DFT results

| formula | space group | system | method | remark | result |
|---|---|---|---|---|---|
| (100) AsMn surface | #62 | t_film = 10.8 Å | DFT (PBE) | - | N(E) within ~0.2 eV of E_F 0.543 states/eV per atom; spin polarization ratio near the Fermi energy -28.79 %; maximum site-projected spin moment 3.147 μ_B |
| BrPTi | #59 | - | LDA (VWN) | - | N(E) within ~0.2 eV of E_F 0.233 states/eV per atom |
| (110) Al2CoRu surface | #123 | t_film = 6.2 Å | DFT (PBE) | - | N(E) within ~0.2 eV of E_F 1.066 states/eV per atom |
| Ag | - | (0001) slab, slab thickness of about 14 Å | WC | - | N(E) within ~0.2 eV of E_F 0.307 states/eV per atom |
| (110) Si2Sr surface | #141 | t_film = 4.6 Å | DFT-LDA | - | N(E) within ~0.2 eV of E_F 0.350 states/eV per atom |
| BeTa2 | #140 | - | vdW-DF-C09 | - | N(E) within ~0.2 eV of E_F 0.689 states/eV per atom |
| (010) MoW3 surface | #65 | t_film = 6.7 Å | WC | doubtful | N(E) within ~0.2 eV of E_F 0.877 states/eV per atom |
| S2Se2SnTi | #10 | two-dimensional crystal, layer count 1 | PBE+D3(BJ) | - | N(E) within ~0.2 eV of E_F 0.175 states/eV per atom |
| (010) NbP3Ta2 surface | #38 | t_film = 9.9 Å | DFT (PBEsol) | doubtful: the cells may differ in a second way, such as a distortion that only some of them made, so their differences needn't come from the stated change | N(E) within ~0.2 eV of E_F 0.513 states/eV per atom |
| rock-salt NZr | #225 | - | DFT-LDA | - | N(E) within ~0.2 eV of E_F 0.337 states/eV per atom; Fermi velocity averaged over the Fermi surface 10.11 10⁵ m/s |
| (110) Cr surface | #229 | t_film = 22.1 Å | DFT (PBE) | doubtful | N(E) within ~0.2 eV of E_F 0.809 states/eV per atom |
| Pt2S2SeTe | #156 | - | DFT (PBE) | - | N(E) within ~0.2 eV of E_F 0.237 states/eV per atom |
| (10-10) Pd2Si surface | #189 | t_film = 17.0 Å | DFT (PBE) | - | N(E) within ~0.2 eV of E_F 0.233 states/eV per atom |
| GeSe2 | #164 | two-dimensional crystal, 4-layer | DFT-LDA | - | N(E) within ~0.2 eV of E_F 0.316 states/eV per atom |
| (001) As2Cr2I2V surface | #12 | t_film = 12.2 Å | DFT (PBEsol) | - | N(E) within ~0.2 eV of E_F 0.454 states/eV per atom; spin polarization ratio near the Fermi energy 52.62 %; maximum site-projected spin moment 2.949 μ_B |
| CNTi2 | #123 | - | DFT (PBE) | - | N(E) within ~0.2 eV of E_F 0.310 states/eV per atom; Fermi velocity averaged over the Fermi surface 6.053 10⁵ m/s |